With MACE-MPA-0 (machine-learned potential), we obtain for a (112̄0) slab of LaNiSnH₂ (No. 194) (6.7 Å film) a γ_surf of 1.08 J m⁻².

Calculations on the (010) surface of SnGeSTe (Cm) (4.2 Å film) with PBEsol (remark: doubtful: it includes the strain energy of another functional's geometry) yield a γ_surf of 0.27 J m⁻².

In the lab, Y2O3 (cubic, Ia-3) shows a mean surface energy of 1.66 J/m² (surface enthalpy). Calculations on a (0001) slab of yttria (No. 167) (7.5 Å film) with LDA yield a γ_surf of 1.74 J m⁻².

Calculations on a (010) slab of CdPbO₂ (No. 11) (4.0 Å film) with MACE-MPA-0 (machine-learned potential) yield a γ_surf of 0.39 J m⁻².

With PET-OMat-S (machine-learned potential), we obtain for a (100) slab of Cs₂ZrPAs (No. 71) (7.8 Å film) a γ_surf of 0.24 J m⁻².

Calculations on a (100) slab of α-tungsten(VI) oxide (No. 130) (10.5 Å film) with PBEsol yield a γ_surf of 0.95 J m⁻².

Calculations on the (10-10) surface of Mn2P (P-62m) (20.8 Å film) with PET-OMat-S (machine-learned potential) yield a γ_surf of 1.96 J m⁻².

With PET-OMat-S (machine-learned potential), we obtain for the (11-20) surface of InGaAs2 (P3m1) (4.1 Å film) a γ_surf of 0.35 J m⁻².

Calculations on a (100) slab of Mg₂CaSn₂S₅ (No. 139) (8.0 Å film) with PET-MAD-S 1.6 (machine-learned potential) yield a γ_surf of 0.42 J m⁻².

Calculations on a (010) slab of TiTaSi₂ (No. 71) (9.1 Å film) with LDA (remark: doubtful: it includes the strain energy of another functional's geometry) yield a γ_surf of 1.71 J m⁻².

With LDA, we obtain for a (112̄0) slab of lithium bismuthate (No. 167) (5.5 Å film) (remark: doubtful: it includes the strain energy of another functional's geometry) a γ_surf of 1.21 J m⁻².

With PBEsol, we obtain for a (010) slab of RbAgHfTe₃ (No. 11) (12.5 Å film) a γ_surf of 0.34 J m⁻².